First-principles data

Within HSE06+D3, WMo2Se4Te2 [P3m1] (uniaxial strain ∥ [11-20]: +2.4%) is found to have a calculated band gap of 0.8 eV. Within r²SCANh, GaBiTe2 [R-3m] (remark: doubtful) is found to have a calculated band gap of 0.5 eV. Cs2MnF6 [P-3m1] (-1% biaxial strain in the (0001) plane) was studied in B1WC, where its calculated band gap equals 5.0 eV. W2B3 [Cmcm] (using the Cr2B3 cell parameters) was studied in SCAN+rVV10, where its calculated band gap equals 0.0 eV. CsNaOsO4 [I-4] was studied in HSE06, where its calculated band gap equals 2.4 eV. CN [P63mc] was studied in PBEsol, where its calculated band gap equals 0.0 eV. Within HSE06+D3, C14H12N2O4 [P-1] (+1.6% biaxial strain in the (001) plane) (remark: doubtful: the cell may not be fully relaxed) is found to have a calculated band gap of 4.2 eV. antiperovskite Co4N (uniaxial strain ∥ [001]: -2%) was studied in HSE06, where its calculated band gap equals 0.0 eV. Within vdW-DF2, V3Mo2Cr4 [P-3m1] (+1.5% shear, axes [1-100] and [11-20]) is found to have a calculated band gap of 0.0 eV. W2Co3Ni3 [R32] (ε_biax = +2.25% in the (0001) plane, all other strains zero) was studied in MVS, where its calculated band gap equals 0.0 eV. Rb3Cs3Cd6AsP5 [P31m] was studied in HSE06, where its calculated band gap equals 0.9 eV. Within HSE06, CdMoN2 [P63mc] (uniaxial strain ∥ [0001]: -0.5%) is found to have a calculated band gap of 0.0 eV. Within r²SCAN-L, ordered In0.25Ga0.75P0.5As0.5 [R3m] is found to have a calculated band gap of 0.4 eV. Within HSE06, K2TlPO4 [Imm2] (+0.75% biaxial strain in the (001) plane) is found to have a calculated band gap of 5.1 eV. PbZrN2 [R-3m] was studied in PBEsol, where its calculated band gap equals 0.1 eV. Rb2PdNiH6 [P-3m1] (on the lattice of K2PdNiH6) was studied in HSE06, where its calculated band gap equals 0.8 eV. In2CuGeO5 [P3m1] was studied in HSE06, where its calculated band gap equals 0.0 eV. Within HSE06, ZrNi2Si2 [I4/mmm] (under biaxial strain of +1% in the (100) plane) is found to have a calculated band gap of 0.0 eV. Within rVV10, Pd2TeSeO6 [Cm] (under uniaxial strain of +2% in the [010] direction, other dimensions fixed) is found to have a calculated band gap of 0.9 eV. Within HSE06, Ti4Ge3O [Cmmm] is found to have a calculated band gap of 0.0 eV. CaAt2 [P-3m1] (ε_biax = +3% in the (0001) plane, all other strains zero) was studied in r²SCAN+rVV10, where its calculated band gap equals 3.3 eV. Within PBEsol+D3, CsNa2Bi [Fm-3m] (using the CsNa2Sb cell parameters) is found to have a calculated band gap of 0.4 eV. HfFe5 [F-43m] (under biaxial strain of +2% in the (001) plane) was studied in PBEsol, where its calculated band gap equals 0.0 eV. Within r2SCAN, LaPdCuGa [R3m] is found to have a calculated band gap of 0.0 eV. In5AlP3Sb3 [Amm2] (uniaxial strain ∥ [010]: +1.6%) was studied in HSE06, where its calculated band gap equals 0.0 eV. ordered GaTe0.25S0.75 [Pm] (+2.25% shear, axes [100] and [010]) was studied in r²SCAN+D3(BJ), where its calculated band gap equals 1.5 eV. Ag2FeCuSb2O8 [P-4] was studied in PBEsol, where its calculated band gap equals 0.0 eV. Within PBEsol, Pd3S [Cmcm] (under biaxial strain of -1% in the (010) plane) is found to have a calculated band gap of 0.0 eV. Within HSE06, MgMnH6 [P312] (remark: not the ground state) is found to have a calculated band gap of 0.8 eV. Within LDA, TiMoCo8Al2 [P3m1] is found to have a calculated band gap of 0.0 eV. Fe3RhPt2 [P3m1] was studied in r2SCAN, where its calculated band gap equals 0.0 eV. Within HSE06, CrTi2Te4 [C2/m] (++− spin pattern) is found to have a calculated band gap of 0.0 eV.